DFT results

With PBEsol, we obtain for rhombohedral Zr2AlC [R3m] a DOS within ~0.4 eV of EF of 0.488 states/eV per atom.
With HSE12s, we obtain for orthorhombic Ta2ZrN3 [Ima2] a DOS within ~0.4 eV of EF of 0.194 states/eV per atom.
With PBEsol, we obtain for Sr3LaFe4C4 [I4mm] (on the lattice of Ca3LaFe4C4) a DOS within ~0.4 eV of EF of 0.831 states/eV per atom.
With optB88-vdW, we obtain for orthorhombic In2Ga2NP2As [Pmm2] a DOS within ~0.4 eV of EF of 0.042 states/eV per atom.
With rev-vdW-DF2, we obtain for Ag2ZnIn [Fmmm] a DOS within ~0.4 eV of EF of 0.294 states/eV per atom.
Calculations on monoclinic Ta4NiIr7 [C2/m] (+1% biaxial strain in the (001) plane) with OFR2 yield a DOS within ~0.4 eV of EF of 0.586 states/eV per atom.
Calculations on trigonal ordered Ba0.25Sr0.75Al2 [P3m1] with PBEsol yield a DOS within ~0.4 eV of EF of 0.502 states/eV per atom, a modulus of rigidity (Hill average) of 34.05 GPa, a Hill-averaged Young's modulus of 83.05 GPa, an elastic modulus C11 of 105.1 GPa, an elastic modulus C12 of 22.59 GPa and an elastic modulus C13 of 27.32 GPa.
With BEEF-vdW, we obtain for monoclinic Cr2TiNbHf2N6 [C2] a DOS within ~0.4 eV of EF of 0.424 states/eV per atom, a spin polarization near the Fermi level of 3.10 % and a largest local magnetic moment (spin contribution) of 2.473 μ_B.
With WC, we obtain for Ga5AlSb4As2 [P3m1] a DOS within ~0.4 eV of EF of 0.082 states/eV per atom.
Calculations on orthorhombic Pd2Cd5Au [Cmmm] with r2SCAN+SOC yield a DOS within ~0.4 eV of EF of 0.318 states/eV per atom.
With r2SCAN+rVV10, we obtain for rhombohedral MgScCo3Ni [R3m] a DOS within ~0.4 eV of EF of 0.744 states/eV per atom, a spin polarization near the Fermi level of -53.73 %, a largest local magnetic moment (spin contribution) of 1.616 μ_B and a MgScNi4–MgScCo4 mixing energy (F-43m endmembers as reference) of 7.751 meV per atom.
Calculations on trigonal TaV2Pd9 [P-3m1] with LAK yield a DOS within ~0.4 eV of EF of 0.760 states/eV per atom, a spin polarization near the Fermi level of 79.42 % and a largest local magnetic moment (spin contribution) of 2.050 μ_B.
Calculations on orthorhombic TiWCoCu [Pmmm] with vdW-DF3-opt2 yield a DOS within ~0.4 eV of EF of 0.905 states/eV per atom.
Calculations on trigonal ordered Sn3.5Ge1.5Pb [P3m1] with LDA yield a DOS within ~0.4 eV of EF of 0.139 states/eV per atom.
With TPSS, we obtain for orthorhombic Nb5Si [Cmmm] a DOS within ~0.4 eV of EF of 0.875 states/eV per atom.
Calculations on monoclinic Pd5In [P2/m] with HSEsol yield a DOS within ~0.4 eV of EF of 0.545 states/eV per atom.
With LDA, we obtain for monoclinic Pd3CuAg2O6 [P2/m] (on the lattice of Pd3Ag2AuO6) a DOS within ~0.4 eV of EF of 0.452 states/eV per atom.
With r2SCAN, we obtain for cubic LaO (lanthanum monoxide) [Fm-3m] (remark: doubtful) a DOS within ~0.4 eV of EF of 0.417 states/eV per atom.
Calculations on CrAg5 [Cmmm] with MS0 yield a DOS within ~0.4 eV of EF of 0.285 states/eV per atom and a largest local magnetic moment (spin contribution) of 3.956 μ_B.
With HISS, we obtain for CaPdNiP2 [F222] a DOS within ~0.4 eV of EF of 0.293 states/eV per atom.
Calculations on tetragonal ZrCoSi [P4/nmm] with SCAN yield a DOS within ~0.4 eV of EF of 0.624 states/eV per atom.
Calculations on Cr3MnSn2 [P4mm] with PBEsol+SOC yield a DOS within ~0.4 eV of EF of 1.075 states/eV per atom.
Calculations on hexagonal Ti3AsN2 [P63/mmc] with PBEsol yield a DOS within ~0.4 eV of EF of 0.513 states/eV per atom, a modulus of rigidity (Hill average) of 119.8 GPa, a Hill-averaged Young's modulus of 303.7 GPa, an elastic modulus C11 of 347.9 GPa, an elastic modulus C12 of 114.4 GPa and an elastic modulus C13 of 172.5 GPa.
Calculations on tetragonal VNi [P4/nmm] with r2SCAN yield a DOS within ~0.4 eV of EF of 0.867 states/eV per atom and a maximum phonon frequency at Γ (simulation cell) of 320.1 1/cm.
Calculations on monoclinic La2Rh2Au [P2/m] with mBEEF yield a DOS within ~0.4 eV of EF of 0.579 states/eV per atom.
Calculations on monoclinic Hf2ZrIr6Pt3 [C2/m] (+0.75% biaxial strain in the (001) plane) with PBEsol yield a DOS within ~0.4 eV of EF of 0.526 states/eV per atom, an elastic strain energy of 3.350 meV per atom and a mean biaxial stress (tension positive) of 4.579 GPa.
With r2SCAN, we obtain for tetragonal W4Nb7Mo [I4/mmm] (on the lattice of Ta4Nb7Mo) a DOS within ~0.4 eV of EF of 0.882 states/eV per atom.
Calculations on Mg2RuIn2Ga [C2/m] with r2SCAN yield a DOS within ~0.4 eV of EF of 0.403 states/eV per atom and a maximum phonon frequency at Γ (simulation cell) of 277.4 1/cm.
Calculations on SrPdMnSiGe [C2] with PBEsol+SOC yield a DOS within ~0.4 eV of EF of 0.611 states/eV per atom, a largest local magnetic moment (spin contribution) of 2.965 μ_B and a largest absolute orbital contribution to an atom's magnetic moment of 0.003 μ_B.
Calculations on rhombohedral Ga4Al3N4As3 [R3m] with PBEsol yield a DOS within ~0.4 eV of EF of 0.144 states/eV per atom.
With optB88-vdW, we obtain for tetragonal PdPtNi2GeSi [P4mm] a DOS within ~0.4 eV of EF of 0.219 states/eV per atom.
With r2SCAN, we obtain for tetragonal ordered Sc3Pd2Al0.5In0.5 [I4/mmm] a DOS within ~0.4 eV of EF of 0.628 states/eV per atom.